Calculations on Ag4Au9Ga2 (space group P31m) (slab: large) with r2SCAN meta-GGA (remark: −1.53 eV on another face) yield an adsorption energy of HCOO by r2SCAN of -0.61 eV.